NiCo2Fe2Ir (space group P2), superlattice with a 1 + 1 repeat
functional: DFT (PBEsol)
remark: doubtful
net spin moment: 1.3 μB/atom

CrMnB4 (space group P6/mmm), superlattice with a 2 + 2 repeat
functional: HSE06 hybrid DFT
net spin moment: 0.8 μB/atom

CoSi (cobalt monosilicide) (space group Pmmn)
functional: DFT (PBEsol)
net spin moment: 0.2 μB/atom

NbCrB3 (space group Amm2), 1 + 1 superlattice
functional: r2SCAN meta-GGA
net spin moment: 0.3 μB/atom